Simulation summary

LDA gives wurtzite-derived zinc silicon nitride a volume of 10.0 Å³ per atom.